Computed values

YRu2B2(111) slab [Fddd] by r²SCAN (remark: on (111), O next to Y, H to Ru and Y) -> r2SCAN E_act for H2O_ads dissociation 0.35 eV, r2SCAN TS energy for H2O dissociation relative to the gas-phase molecule and clean surface -0.777 eV
MgHf2N3 [Pnma], (010) surface by r²SCAN (remark: on (010), O next to Hf, H to Hf and N) -> r2SCAN E_act for H2O_ads dissociation 0.08 eV, r2SCAN TS energy for H2O dissociation relative to the gas-phase molecule and clean surface -0.686 eV
Zr8N7(221) slab [C2/m] by r²SCAN (remark: on (221), nearest to Zr) -> r2SCAN E_act for H2O_ads dissociation 0.18 eV, r2SCAN TS energy for H2O dissociation relative to the gas-phase molecule and clean surface -0.559 eV
Hf2Cu2Ga3(112) slab [Cmcm] by r²SCAN (remark: on (112), O next to Hf, H to Ga and Hf) -> r2SCAN E_act for H2O_ads dissociation 0.57 eV, r2SCAN dissociative adsorption energy of H2O (adjacent fragments) -2.14 eV, r2SCAN TS energy for H2O dissociation relative to the gas-phase molecule and clean surface -0.548 eV
InGa3As4(102) slab [I-42m] by r²SCAN (remark: on (102), O next to Ga, H to As) -> r2SCAN E_act for H2O_ads dissociation 0.76 eV, r2SCAN TS energy for H2O dissociation relative to the gas-phase molecule and clean surface -0.073 eV, r2SCAN dissociative adsorption energy of H2O (adjacent fragments) -0.42 eV
ZrRhGe(210) slab [Pnma] by r²SCAN (remark: on (210), O next to Zr, H to Rh and Zr) -> r2SCAN E_act for H2O_ads dissociation 0.53 eV, r2SCAN TS energy for H2O dissociation relative to the gas-phase molecule and clean surface -0.435 eV, r2SCAN dissociative adsorption energy of H2O (adjacent fragments) -1.87 eV
LaTiN2 [Pmmn], (001) surface by r²SCAN (remark: on (001), O next to La, H to La and N) -> r2SCAN E_act for H2O_ads dissociation 0.02 eV, r2SCAN TS energy for H2O dissociation relative to the gas-phase molecule and clean surface -0.986 eV
Hf2CS MAX phase(0001) slab by r²SCAN (remark: on (0001), O next to Hf, H to Hf and S) -> r2SCAN E_act for H2O_ads dissociation 0.55 eV, r2SCAN TS energy for H2O dissociation relative to the gas-phase molecule and clean surface -0.939 eV
famatinite-type Cu3SbSe4(102) slab by r²SCAN (remark: on (102), O next to Cu, H to Se) -> r2SCAN E_act for H2O_ads dissociation 1.62 eV, energy barrier for dissociating gaseous H2O on the surface (r²SCAN) 1.17 eV, r2SCAN dissociative adsorption energy of H2O (adjacent fragments) 1.00 eV, r2SCAN TS energy for H2O dissociation relative to the gas-phase molecule and clean surface 1.167 eV
Sr3GaGe3 [C2/m], (20-1) surface by r²SCAN (remark: on (20−1), O next to Sr, H to Ge and Sr) -> r2SCAN E_act for H2O_ads dissociation 0.24 eV, r2SCAN dissociative adsorption energy of H2O (adjacent fragments) -1.34 eV, r2SCAN TS energy for H2O dissociation relative to the gas-phase molecule and clean surface -0.562 eV
Rh3AuZn4(001) slab [Pmmm] by r²SCAN (remark: on the RhZn side of (001), O next to Rh and Zn, H to Rh) -> r2SCAN E_act for H2O_ads dissociation 0.79 eV, energy barrier for dissociating gaseous H2O on the surface (r²SCAN) 0.42 eV, r2SCAN dissociative adsorption energy of H2O (adjacent fragments) -0.36 eV, r2SCAN TS energy for H2O dissociation relative to the gas-phase molecule and clean surface 0.419 eV
Nb4Ru(11-20) slab [R-3m] by r²SCAN (remark: on (11−20), O next to Nb, H to Nb and Ru) -> r2SCAN E_act for H2O_ads dissociation 0.31 eV, r2SCAN TS energy for H2O dissociation relative to the gas-phase molecule and clean surface -0.478 eV, r2SCAN dissociative adsorption energy of H2O (adjacent fragments) -2.27 eV